1T-hafnium disulfide, Ta at an interstitial site (Ta_i)
functional: r²SCAN+rVV10
remark: this charge state isn't settled
shortest Ta–S bond length, q = +3: 2.50 angstrom